When InZnLaSr (F-43m, cubic) is calculated with r2SCAN+SOC, the heat of formation is -0.42 eV/atom. We ran DFT (LDA) on In2MgCl4 (C2/m, monoclinic) and found that its m_e* is 0.76 m₀. We ran DFT-r2SCAN on cubic Ni4N (-2.4% equibiaxial strain in (001), other strain components zero) and found that its mean nearest-neighbour distance is 1.959 angstrom, its minimum first-shell distance around Ni is 1.801 angstrom and its maximum distance from Ni to its first-shell neighbors is 2.579 angstrom. We ran DFT-r2SCAN on MgCd5S5Se (P3m1, trigonal) and found that its calculated min. direct gap is 1.802 eV. We ran DFT-PBEsol on Ba3SrGa4Si4 (P-6m2) (-2.25% uniaxial strain along [0001]) (remark: doubtful) and found that its a is 8.439 angstrom, its minimum first-shell distance around Ga is 2.424 angstrom and its maximum distance from Ga to its first-shell neighbors is 2.450 angstrom. We ran r2SCAN+SOC on LaYBi2 (R-3m) (+1% biaxial strain in the (10-10) plane) and found that its density of electronic states g(E) within roughly 0.2 eV on either side of the Fermi level is 0.152 states/eV per atom, its avg. Fermi velocity v_F is 6.005 10⁵ m/s, its elastic strain energy is 1.961 meV/atom and its average of the two in-plane principal stresses (tension taken as positive) is 0.918 GPa. When Ga4NP2Bi (Pmm2, orthorhombic) is calculated with PET-OMat-S (machine-learned potential) (remark: without LO-TO splitting), the highest optical phonon frequency at Γ is 408 cm^-1. We ran PET-MAD-S 1.6+D3(BJ) (machine-learned potential) on SrCdNBr (R-3m) and found that its Hill shear modulus is 28.34 GPa, its Young's modulus (Voigt–Reuss–Hill average) is 74.23 GPa, its elastic modulus C11 is 116.3 GPa, its elastic modulus C12 is 44.73 GPa, its elastic modulus C13 is 38.05 GPa and its elastic modulus C33 is 111.3 GPa. We ran r2SCAN+D4 on CdNaAsO4 (I-4, tetragonal) (remark: without LO-TO splitting) and found that its highest optical phonon frequency at Γ is 831 cm^-1. We ran RPA@r2SCAN on HfNiZn2 (F-43m) and found that its heat of formation is -0.25 eV/atom. We ran MACE-MPA-0 (machine-learned potential) on AgScSSe (Cm, monoclinic) ((010)-plane biaxial strain: -3%) and found that its elastic strain energy is 11.96 meV/atom and its average of the two in-plane principal stresses (tension taken as positive) is -3.144 GPa. When Mo3Ru3N4 (P4mm, tetragonal) (in the unit cell of Nb3Mo3N4) is calculated with DFT-PBEsol, the mean nearest-neighbour distance is 2.094 angstrom and the ⟨d⟩ from the Ru site to its 5 NNs is 2.169 angstrom. We ran vdW-DF-cx on ZnCuSr2O4 (P4/mmm, tetragonal) and found that its density of electronic states g(E) within roughly 0.2 eV on either side of the Fermi level is 0.086 states/eV per atom. We ran PET-MAD-S 1.6 (machine-learned potential) on Hg2MgSe3 (P63mc, hexagonal) and found that its elastic modulus C44 is 13.81 GPa, its ν (Hill average) is 0.351, its aggregate compressional wave velocity V_P is 3.246 km/s, its S-wave velocity of the polycrystalline material is 1.553 km/s and its Debye temperature derived from elastic moduli is 169.9 K. We ran r2SCAN+D3(BJ) on Be6S5O (P31m, trigonal) and found that its volume per atom is 12.7 A^3/atom. When SnHgS2 (P63mc, hexagonal) is calculated with MS2 (remark: doubtful: it includes the strain energy of another functional's geometry), the heat of formation is -0.16 eV/atom. We ran PET-OMat-S (machine-learned potential) on SnAuNi2 (I4/mmm, tetragonal) and found that its Hill shear modulus is 35.14 GPa, its Young's modulus (Voigt–Reuss–Hill average) is 97.53 GPa, its elastic modulus C11 is 162.9 GPa, its elastic modulus C12 is 135.4 GPa, its elastic modulus C13 is 135.9 GPa and its elastic modulus C33 is 161.7 GPa. We ran DFT (LDA) on ordered In0.2Al0.8P0.6As0.4 (I-4m2, tetragonal) and found that its calculated min. direct gap is 1.133 eV. When Ga6P3As2Sb (P3m1, trigonal) is calculated with DFT-r2SCAN, the calculated bandgap is 0.00 eV. We ran DFT-r2SCAN on Bi2CuBa2Li (P-6m2, hexagonal) and found that its heat of formation is -0.85 eV/atom. We ran DFT-r2SCAN on Fe3VZr2 (R-3m, rhombohedral) (at p = 8 GPa) (remark: doubtful) and found that its total magnetic moment per atom is 0.61 μB per atom. When Ti2Ba3O7 (Fmm2, orthorhombic) (uniaxial [010] strain of -2.25%) is calculated with DFT-PBEsol, the elastic strain energy is 3.710 meV/atom and the σ (uniaxial, tension positive) is -3.785 GPa. When Ga5NP4 (R3m, rhombohedral) is calculated with HISS, the calculated min. direct gap is 0.733 eV and the directionally averaged hole effective mass (harmonic mean) is 0.270 m₀. We ran DFT-HSE06 on Al2RuHf (F-43m, cubic) and found that its calculated bandgap is 0.46 eV.